Calculated properties

With r2SCAN+rVV10, we obtain for a free-standing fluorite-type CeO2 (Fm-3m) nanosheet with (111) faces and 5 cation layers (with 3 HF taken up on each face per 51 Å² cell) (remark: not checked against measurements) a mean cation–O bond length for 4-coordinate O at the surface of 2.36 Å, an average q_Bader of surface O bound to 4 cations of -1.19 e, an average metal–OH bond length of surface μ_3-OH of 2.45 Å, an average q_Bader of surface OH bound to 3 cations of -0.62 e, a mean d(M–H2O) for surface H2O bonded to 1 cation of 2.54 Å and an average net charge from Bader analysis of surface H2O coordinated to 1 metal center of 0.05 e.